Au2Mg4Ba in P42/mnm by DFT-r2SCAN → shear modulus 22.6 GPa, Young's modulus 58.9 GPa, Poisson ratio 0.30, density 6.23 g/cm³, hydrostatic bulk modulus 50.0 GPa, universal anisotropy index 0.68
Al4Pd2Ir in Cmmm by DFT-r2SCAN → colour CIELAB (L*) 78, colour CIELAB (a*) -5, colour CIELAB (b*) 11, colour CIELAB (C*) 12
Fe7Mn2 in P-3m1 by DFT-r2SCAN → nearest neighbours (Fe–Fe) 2.45 Å, nearest neighbours (Mn–Fe) 2.53 Å
BaY4Ag5 in P4/mmm by DFT-r2SCAN (remark: metallic, and in good metals electrons carry most of the heat) → bulk over shear modulus 2.49, longitudinal sound speed 3.66 km/s, transverse sound speed 1.87 km/s, mean sound speed 2.10 km/s, Debye temperature 212 K, minimum lattice thermal conductivity 0.48 W/(m K)